Relaxed structures from a DFT study of an O vacancy near the interface of amorphous SiO2 on β-Ga2O3(010)

They can include metastable forms and reference structures, such as a clean host or a free molecule. Learned potentials proposed many of the starting structures, and made any amorphous part.

A periodic cell (Ga64O175Si40, charge +1, net moment 1 μB), relaxed in HSE06:
279
Lattice="12.2476 0 0 -2.7362 11.2917 0 0 0 24.9266" pbc="T T T"
O 1.245 3.126 0.172
O 8.744 5.13 0.321
Ga 9.828 6.729 0.377
O 9.938 2.744 0.467
Ga 0.221 4.556 0.607
Ga 6.751 5.129 0.554
O 7.668 10.519 0.569
Ga 4.116 0.82 0.674
O 6.128 1.312 0.82
O 5.297 4.168 0.781
O 4.617 7.043 0.795
O 8.46 8.085 0.758
O 0.294 8.722 0.833
O 4.01 9.621 0.802
O 1.141 6.105 0.89
O 2.216 0.669 1.026
Ga 5.597 10.378 1.002
Ga -2.181 11.265 1.066
Ga 2.892 6.432 1.218
O -1.511 6.798 1.997
O -0.711 4.142 2.195
Ga 0.392 7.488 2.159
Ga 2.949 9.57 2.236
O -2.235 9.826 2.215
O 0.011 1.229 2.349
Ga 4.477 3.837 2.298
O 6.935 5.921 2.296
O 1.772 10.937 2.341
Ga 7.11 1.555 2.392
O 3.799 2.129 2.381
O 7.845 3.244 2.38
Ga 9.758 3.427 2.41
Ga 5.67 7.23 2.413
O 6.358 8.948 2.362
O 8.374 0.21 2.507
Ga 1.908 1.803 2.467
O 3.196 5.168 2.505
O 2.397 7.766 2.453
Ga 8.287 9.086 2.484
O 9.251 4.842 3.738
Ga 9.895 6.583 3.667
Ga -1.076 9.961 3.719
Ga 11.239 0.912 3.814
O 10.024 2.28 3.847
Ga 0.291 4.325 3.755
Ga 7.248 4.593 3.765
O 0.892 6.071 3.847
O 0.021 8.51 3.751
O 3.981 9.662 3.84
O 2.288 0.424 3.894
Ga 4.309 0.703 3.862
O 6.128 1.318 3.909
O 1.553 3.001 3.85
O 5.425 4.01 3.89
O 4.718 6.97 3.931
O 8.631 7.907 3.855
Ga 5.805 10.241 3.946
O 7.837 10.455 3.88
Ga 2.87 6.336 4.011
Ga 1.796 1.733 5.344
O -0.686 4.066 5.293
O 7.016 5.727 5.345
O -1.446 6.742 5.274
Ga 0.373 7.376 5.33
O -2.034 9.738 5.312
O -0.033 1.113 5.365
Ga 7.14 1.47 5.426
O 3.779 2.003 5.386
O 7.766 3.215 5.351
Ga 9.731 3.46 5.365
Ga 4.412 3.769 5.421
Ga 5.778 7.074 5.44
O 2.356 7.652 5.401
O 6.363 8.858 5.381
Ga 8.376 9.12 5.382
Ga 2.99 9.41 5.356
O 1.749 10.759 5.379
O 8.346 0.089 5.456
O 3.171 5.132 5.461
O 9.988 2.217 6.83
O 1.553 2.908 6.824
Ga 0.332 4.27 6.805
O 9.241 4.747 6.815
Ga 9.802 6.52 6.811
O 8.608 7.913 6.838
O 2.305 0.382 6.904
Ga 4.278 0.631 6.893
Ga 11.215 0.873 6.883
O 6.093 1.223 6.918
Ga 7.24 4.514 6.855
O 0.911 6.02 6.894
O 0.125 8.492 6.899
O 3.962 9.573 6.916
Ga -1.043 9.896 6.865
Ga 5.82 10.138 6.908
O 7.853 10.413 6.891
O 5.391 3.938 6.976
Ga 2.919 6.29 6.979
O 4.785 6.878 6.969
Ga 1.784 1.722 8.276
O 7.76 3.1 8.327
Ga 9.764 3.344 8.329
O -0.653 3.965 8.317
Ga 8.361 9.097 8.343
O 8.311 0.051 8.414
O 0.003 1 8.405
O 7.109 5.697 8.381
O -1.478 6.65 8.383
Ga 0.359 7.258 8.432
O 2.342 7.607 8.429
O 6.344 8.833 8.405
O -2.032 9.652 8.408
Ga 7.063 1.389 8.464
O 3.756 2.019 8.469
O 3.152 5.096 8.472
Ga 5.833 7.021 8.502
Ga 2.95 9.371 8.45
O 1.738 10.76 8.469
Ga 4.457 3.806 8.6
O 9.343 4.582 9.75
O 1.455 2.764 9.822
O 8.549 7.826 9.765
Ga 5.797 10.146 9.844
Ga 4.204 0.744 9.92
O 10.129 2.114 9.859
Ga 0.295 4.181 9.851
Ga 7.379 4.383 9.86
O 0.901 5.9 9.941
Ga 9.734 6.406 9.884
O 7.845 10.373 9.888
O 2.308 0.176 10.025
Ga 11.298 0.755 9.969
O 6.024 1.229 9.992
Ga 2.898 6.297 9.972
O 4.788 6.893 9.992
O 3.934 9.613 9.979
Ga -1.072 9.71 9.976
O 5.534 4.13 10.067
O -0.07 8.217 10.06
O 7.875 3.124 11.214
Ga 1.792 1.642 11.264
Ga 9.743 3.23 11.309
O 2.396 7.543 11.335
Ga 8.142 8.785 11.293
O 8.145 0.137 11.436
O 3.634 1.861 11.432
O -0.614 3.817 11.443
O 3.505 5.057 11.351
O 7.237 5.747 11.367
Ga 5.315 5.756 11.354
O -2.316 9.588 11.449
Ga 7.002 1.587 11.53
O 6.314 9.179 11.488
O 0.117 0.811 11.648
Ga 3.085 9.192 11.588
O 9.855 6.171 11.693
Ga 0.603 7.136 11.653
O 1.64 10.329 11.926
Ga 3.48 3.508 12.193
Si 8.412 6.266 12.453
Si 5.562 10.207 12.534
O 1.674 3.146 12.567
Si -2.22 10.761 12.567
Si 0.33 4.119 12.79
O 0.639 5.664 12.786
O 8.141 7.795 12.82
O -0.005 8.421 12.825
O 9.8 2.411 12.935
O 6.027 1.589 13.025
O 4.184 9.564 12.981
O -0.681 10.983 13.016
O 5.09 6.267 13.127
Si 0.57 9.878 13.051
O 4.659 3.757 13.737
O 8.453 5.302 13.741
O 6.434 10.761 13.743
O 9.035 10.488 13.775
O -0.357 3.487 14.104
Si 5.792 2.559 14.235
Si 10.518 2.647 14.337
Si 4.588 5.383 14.324
O 1.157 9.877 14.617
Si 7.74 10.963 14.642
O 7.075 3.335 14.759
O 3.028 5.453 14.827
Si 8.295 4.364 15.028
O 10.753 1.199 15.052
O 5.076 1.773 15.43
O 9.617 3.526 15.35
O 5.52 5.536 15.605
O 1.26 7.324 15.64
Si 1.233 8.912 15.869
O 7.48 10.01 15.911
Si 2.32 6.143 16.1
O 7.978 5.242 16.344
O 4.854 9.297 16.409
O 6.822 7.575 16.64
Si 6.606 5.989 16.712
O 3.525 7.007 16.799
Si 6.46 9.127 16.773
O 3.099 1.46 17.044
Si 4.625 1.974 16.953
Si 3.642 8.565 17.128
O 1.653 5.117 17.156
O 0.461 9.419 17.153
O 4.725 3.53 17.39
O 5.551 1.107 17.96
O 6.119 5.553 18.194
O 0.799 1.812 18.29
O 10.508 2.027 18.349
O 6.487 9.588 18.301
Si 2.327 1.364 18.458
O 7.956 1.917 18.485
O 8.771 10.891 18.524
Si 5.289 4.279 18.73
O -0.508 5.218 18.739
Si 1.09 5.351 18.692
O 3.367 8.793 18.68
Si -0.084 9.616 18.696
O -1.342 8.646 18.848
Si 11.729 1.156 18.924
O 1.55 6.877 18.954
O -0.454 11.135 18.953
Si 6.505 1.664 19.156
Si 9.251 2.55 19.209
Si 7.688 9.952 19.3
O 9.404 4.145 19.358
O 3.105 2.287 19.514
O 6.081 3.17 19.595
O 4.106 4.752 19.711
Si 2.215 8.14 19.674
O 8.401 8.59 19.73
O 1.079 9.273 19.753
O 1.63 4.385 19.869
Si 10.566 5.145 19.859
O 9.837 6.548 19.992
Si 9.905 8.129 20.011
Si 3.026 3.693 20.326
O 6.429 0.648 20.391
O 11.687 1.188 20.553
O 7.061 10.692 20.573
O 9.235 1.968 20.713
O 2.767 7.733 21.104
Si 10.236 0.816 21.249
O -0.998 4.841 21.305
O -1.808 8.697 21.412
Si 5.751 0.326 21.836
O 4.24 0.878 21.834
O 3.283 3.353 21.875
O 3.223 10.043 22.113
Si 2.915 8.52 22.523
O 10.148 0.697 22.794
Si 3.461 1.96 22.786
Si 11.123 4.239 22.787
O -0.182 2.938 22.883
O 6.563 1.137 22.963
O 1.925 1.453 22.995
O 9.555 3.817 22.956
Si -1.973 8.728 23.008
O 4.155 7.726 23.224
O 1.581 8.345 23.407
O 8.795 9.386 23.353
O -0.796 9.632 23.619
O 10.223 7.271 23.655
Si 0.797 2.133 23.89
O 6.418 6.286 24.069
O 4.115 2.14 24.215
O -0.863 5.065 24.163
Si 5.34 7.44 24.25
O 6.25 8.83 24.336
Si 0.666 9.363 24.349
Si 7.031 1.534 24.413
O 7.51 3.104 24.362
Si 9 3.718 24.446
O 1.513 10.695 24.444
O -0.129 0.921 24.549
Ga 10.223 0.983 24.535
Si 7.833 9.13 24.591
O 8.363 0.635 24.781

A periodic cell (Ga64O175Si40), relaxed in HSE06:
279
Lattice="12.2476 0 0 -2.7362 11.2917 0 0 0 24.9266" pbc="T T T"
O 1.238 3.12 0.176
O 8.746 5.141 0.327
Ga 9.828 6.737 0.377
O 9.937 2.749 0.472
Ga 6.743 5.122 0.545
Ga 0.216 4.55 0.607
O 7.645 10.518 0.563
Ga 4.11 0.832 0.673
O 6.12 1.325 0.825
O 5.282 4.174 0.784
O 4.61 7.044 0.79
O 8.451 8.088 0.759
O 0.328 8.716 0.831
O 4.011 9.625 0.81
O 1.139 6.097 0.892
O 2.215 0.666 1.036
Ga 5.596 10.387 0.999
Ga -2.179 11.261 1.065
Ga 2.89 6.427 1.217
O -1.51 6.801 1.997
O -0.711 4.138 2.2
Ga 0.394 7.484 2.158
Ga 2.944 9.567 2.238
O -2.237 9.821 2.215
Ga 4.471 3.834 2.304
O 6.929 5.914 2.291
O 0.01 1.22 2.355
Ga 7.103 1.551 2.399
O 3.795 2.127 2.387
O 7.842 3.239 2.387
Ga 9.756 3.423 2.413
Ga 5.666 7.226 2.406
O 6.355 8.944 2.367
O 1.772 10.937 2.351
O 8.37 0.208 2.512
Ga 1.906 1.795 2.48
O 3.191 5.164 2.508
O 2.4 7.76 2.458
Ga 8.282 9.081 2.485
O 9.249 4.84 3.735
Ga 9.896 6.579 3.667
Ga -1.079 9.954 3.723
Ga 11.238 0.906 3.82
Ga 0.291 4.318 3.762
Ga 7.246 4.589 3.765
O 0.889 6.064 3.848
O 0.019 8.504 3.751
O 3.976 9.657 3.844
O 2.286 0.416 3.903
Ga 4.309 0.696 3.876
O 6.126 1.313 3.919
O 10.025 2.276 3.851
O 1.55 2.992 3.862
O 5.423 4.004 3.893
O 4.72 6.963 3.929
O 8.63 7.902 3.855
Ga 5.801 10.232 3.947
O 7.835 10.451 3.881
Ga 2.87 6.334 4.012
O -0.686 4.057 5.3
O 7.014 5.718 5.345
O -1.449 6.735 5.274
Ga 0.372 7.365 5.334
O -2.034 9.73 5.316
O -0.035 1.105 5.371
Ga 7.139 1.461 5.437
Ga 1.796 1.722 5.36
O 3.777 1.996 5.391
O 7.766 3.206 5.354
Ga 9.731 3.452 5.373
Ga 4.411 3.761 5.426
Ga 5.778 7.066 5.44
O 2.354 7.646 5.4
O 6.362 8.85 5.38
Ga 8.374 9.115 5.387
Ga 2.987 9.404 5.362
O 1.749 10.755 5.393
O 8.344 0.08 5.459
O 3.172 5.126 5.46
O 9.988 2.209 6.834
O 1.554 2.891 6.841
Ga 0.334 4.255 6.814
O 9.239 4.739 6.812
Ga 9.799 6.512 6.814
O 8.608 7.908 6.84
O 2.305 0.369 6.909
Ga 4.277 0.622 6.919
Ga 11.216 0.865 6.892
O 6.092 1.213 6.928
Ga 7.238 4.503 6.861
O 0.911 6.007 6.889
O 0.123 8.479 6.899
O 3.962 9.564 6.919
Ga -1.044 9.883 6.873
Ga 5.819 10.13 6.914
O 7.852 10.406 6.89
O 5.389 3.926 6.98
Ga 2.92 6.278 6.985
O 4.786 6.869 6.968
Ga 1.79 1.699 8.3
O 7.758 3.091 8.327
Ga 9.763 3.331 8.338
O -0.655 3.954 8.322
O 8.31 0.045 8.415
O 0.001 0.991 8.412
O 7.11 5.691 8.38
O -1.481 6.638 8.381
Ga 0.359 7.241 8.437
O 2.344 7.595 8.421
O 6.344 8.824 8.403
Ga 8.362 9.092 8.351
O -2.031 9.642 8.415
Ga 7.059 1.381 8.479
O 3.761 1.997 8.48
O 3.154 5.082 8.47
Ga 5.831 7.011 8.506
Ga 2.952 9.357 8.457
O 1.737 10.743 8.484
Ga 4.454 3.786 8.61
O 9.34 4.576 9.748
O 1.45 2.751 9.834
O 8.55 7.819 9.769
Ga 5.799 10.142 9.85
O 10.128 2.105 9.863
Ga 0.297 4.172 9.858
Ga 7.378 4.379 9.867
O 0.905 5.89 9.924
Ga 9.735 6.399 9.888
O 7.843 10.368 9.879
O 2.297 0.174 10.018
Ga 4.205 0.707 9.966
Ga 11.301 0.748 9.982
O 6.023 1.216 10.004
Ga 2.893 6.283 9.978
O 4.786 6.879 9.992
O -0.075 8.204 10.049
O 3.94 9.602 9.979
Ga -1.071 9.701 9.992
O 5.537 4.121 10.065
O 7.877 3.112 11.209
Ga 1.788 1.632 11.287
Ga 9.743 3.22 11.317
O 3.502 5.039 11.339
O 2.393 7.545 11.325
Ga 8.145 8.776 11.303
O 8.152 0.132 11.435
O 3.627 1.862 11.439
O -0.62 3.809 11.444
Ga 5.308 5.749 11.365
O 7.234 5.736 11.37
Ga 7.004 1.578 11.544
O 6.32 9.173 11.486
O -2.324 9.589 11.453
Ga 3.077 9.199 11.592
O 0.109 0.804 11.654
O 9.85 6.159 11.695
Ga 0.603 7.154 11.67
O 1.629 10.343 11.889
Ga 3.473 3.506 12.217
Si 8.409 6.254 12.461
Si 5.57 10.201 12.538
O 1.665 3.146 12.574
Si -2.213 10.755 12.582
Si 0.322 4.12 12.794
O 0.631 5.663 12.764
O 8.138 7.782 12.823
O -0.027 8.461 12.779
O 9.794 2.403 12.94
O 6.016 1.587 13.026
O 4.186 9.566 12.972
O -0.673 11.006 12.999
O 5.077 6.265 13.125
Si 0.591 9.893 13.077
O 4.66 3.758 13.73
O 8.454 5.291 13.745
O 6.455 10.756 13.732
O 9.046 10.479 13.788
O -0.37 3.489 14.102
Si 5.786 2.561 14.238
Si 10.511 2.639 14.345
Si 4.567 5.393 14.335
O 1.212 9.881 14.585
O 7.083 3.32 14.746
Si 7.746 10.947 14.662
O 3.013 5.447 14.814
Si 8.289 4.359 15.04
O 10.756 1.191 15.052
O 5.071 1.785 15.435
O 9.612 3.518 15.356
O 5.537 5.509 15.589
O 1.248 7.353 15.618
Si 1.438 8.972 15.919
O 7.477 10.002 15.923
Si 2.318 6.208 16.083
O 7.967 5.232 16.353
O 4.862 9.319 16.365
O 6.832 7.572 16.62
Si 6.593 5.997 16.709
O 3.557 7.03 16.749
Si 6.42 9.117 16.767
O 3.098 1.471 17.048
Si 4.621 1.982 16.959
Si 3.51 8.659 16.973
O 1.663 5.145 17.14
O 0.383 9.455 17.06
O 4.721 3.537 17.398
O 5.56 1.123 17.962
O 6.119 5.559 18.195
O 0.801 1.824 18.293
O 6.495 9.563 18.302
O 10.516 2.048 18.361
Si 2.325 1.354 18.459
O 7.967 1.937 18.495
O 8.762 10.905 18.514
O 3.42 8.781 18.604
Si -0.065 9.62 18.606
Si 5.285 4.291 18.732
O -0.498 5.239 18.739
Si 1.108 5.378 18.668
O -1.321 8.649 18.85
Si 11.734 1.162 18.922
O -0.472 11.129 18.943
O 1.567 6.886 18.972
Si 6.512 1.682 19.155
Si 9.26 2.572 19.217
Si 7.688 9.951 19.288
O 9.414 4.167 19.37
O 3.104 2.277 19.522
O 6.087 3.185 19.597
Si 2.275 8.186 19.591
O 4.109 4.749 19.727
O 1.116 9.304 19.662
O 1.627 4.384 19.844
O 8.428 8.616 19.756
Si 10.584 5.168 19.856
O 9.856 6.568 20.027
Si 9.937 8.152 20.012
Si 3.014 3.693 20.314
O 6.436 0.672 20.398
O 11.69 1.185 20.556
O 7.053 10.702 20.557
O 9.246 1.986 20.723
O 2.794 7.807 21.058
Si 10.236 0.815 21.238
O -0.988 4.84 21.308
O -1.783 8.717 21.425
Si 5.759 0.351 21.838
O 4.241 0.886 21.844
O 3.257 3.355 21.874
O 3.253 10.082 22.158
Si 2.916 8.544 22.488
O 10.143 0.684 22.788
Si 3.45 1.968 22.782
Si 11.119 4.239 22.783
O -0.197 2.931 22.894
O 6.556 1.188 22.963
O 1.918 1.446 23.003
O 9.549 3.82 22.96
Si -1.967 8.739 23.012
O 4.134 7.727 23.221
O 1.574 8.371 23.372
O 8.793 9.387 23.358
O 10.233 7.281 23.661
O -0.808 9.648 23.656
Si 0.791 2.128 23.892
O 6.403 6.279 24.062
O 4.098 2.152 24.217
O -0.87 5.061 24.167
Si 5.324 7.437 24.235
O 6.243 8.821 24.327
Si 0.674 9.371 24.344
Si 7.023 1.557 24.418
O 7.506 3.129 24.387
Ga 10.215 0.985 24.522
Si 9.005 3.731 24.453
O 1.517 10.704 24.454
O -0.136 0.917 24.555
Si 7.822 9.128 24.586
O 8.353 0.653 24.784
